Computed values

With r²SCAN, we obtain for AlTi2N MAX phase a formation energy per atom of -1.3 eV per atom.

Calculations on a (111)-oriented surface of CrB-type nickel monoboride with r²SCAN yield an adsorption energy of intact H2S (r²SCAN) of -0.48 eV.

With r²SCAN+rVV10, we obtain for rhombohedral AgY4Se3 (No. 166) a density ρ of 5.99 g/cc, a formation energy ΔE_cp relative to the most competing phases of 36 meV atom⁻¹, a cohesive energy per atom of 5.16 eV per atom and a DOS at the Fermi level of 0.42 per eV per atom.

Calculations on A15 niobium with r²SCAN yield a net magnetic moment μ of 0.0 μB/atom.

Calculations on In6TeO12 (R-3) with HSE06 yield a calculated band gap of 3.0 eV.

With HSE06, we obtain for KCaI3 (Cmcm) an atomic volume of 41 Å³/atom.

Calculations on K2(NO2)(NO3) (Cm) with r²SCAN+rVV10 yield a formation energy per atom of -1.1 eV per atom.

With GGA-PBEsol, we obtain for tetragonal InLa5Se4 (No. 87) a formation energy per atom of -1.7 eV per atom.

Calculations on K6Si2O7 (P21/c) with DD-RSH-CAM yield a calculated band gap of 7.9 eV.

With the study of doping limits (r²SCAN, against HSE06's band edges), we obtain for monoclinic WNa3N3 (No. 9) an E_C − E_F at the n-type doping limit of -0.52 eV.

Calculations on monoclinic rubidium lanthanum tungstate (No. 12) with HSE06 yield a net magnetic moment μ of 0.0 μB/atom.

With the study of a defect (r²SCAN+rVV10, along one configuration coordinate), we obtain for substitutional Cr on the Si site (CrSi) in monoclinic HgAg2SiTe2Se2 (No. 5) a FWHM of the defect emission band at 300 K of 0.24 eV and a total Huang-Rhys (HR) factor of the defect centre of 16.9.

Calculations on interstitial O in V3N2 (R-3c) with r²SCAN yield a binding energy (BE) of one additional O atom of 2.33 eV, a partial atomic volume of a single added O atom of 3.5 Å3 and a ΔM_tot of the cell on adding one O atom of 0.00 μ_B.

With r²SCAN, we obtain for monoclinic Ni3ScAs2 (No. 12) an atomic volume of 14 Å³/atom.

With r²SCAN+D4, we obtain for HSiAsO3 (Pnma) an incompressibility of 22 GPa.

Calculations on a (311)-oriented surface of spinel cobalt rhodite with r²SCAN (remark: may be polar) yield a surface energy of 1.8 J m⁻².